Computed values

When an O atom (bonded to 1 In, 1 Ga and 1 Zn; 2.84 Å from the defect) at an O vacancy holding one H (charge -1; as H on metal; the missing O was bonded to 3 In and 1 Zn; nearest metals Zn at 1.5 Å, Zn at 1.7 Å, Zn at 1.8 Å, Zn at 2.4 Å and Zn at 3.2 Å) in InGaZnO4 in the amorphous state is calculated with r²SCAN (remark: such values missed their lab check; a learned potential made the glass; metals trap two of the electrons, and in HSE06 such forms are almost never as stable as charge +1; includes a lasting rearrangement of the glass), the C_Q(¹⁷O) is -3.68 MHz and the ηQ is 0.70.